First-principles data

Formula, Symmetry, Case, Method, Result
AlSiO3, P-31m, -, GLLB-SC, mean electron effective mass 2.30 m_e
WMoSi3C5, R3m, -4.5% (0001) biaxial strain, MACE-MPA-0 (machine-learned potential), volume 10.7 Å³/atom